Q: What does r2SCAN give for Ca$_6$Au$_5$(011) surface in Immm?
A: The workfunction is 2.73 eV.

Task: estimate the r2SCAN result for the (1 0 1) surface plane of SmPt3Ge in P4/nmm.
Answer: workfunction 4.34 eV

Q: What does r2SCAN give for CaGdPt$_2$(001) surface in P4/mmm?
A: The workfunction is 2.06 eV.

Task: estimate the r2SCAN result for the (131) surface of GdRu2Si in Cmcm.
Answer: workfunction 4.14 eV

Task: estimate the r2SCAN result for the (111) surface of Hf2TaNbC4 in P2/m.
Answer: workfunction 3.37 eV

Task: estimate the r2SCAN result for TaPt$_5$(010) surface in Cmmm.
Answer: workfunction 4.89 eV

Q: What does PBEsol give for Hf$_2$Sb(114) surface in I4/mmm?
A: The workfunction is 3.95 eV.

Task: estimate the r2SCAN+rVV10 result for Ge$_{34}$Sb$_5$(001) surface in P-1.
Answer: workfunction 4.64 eV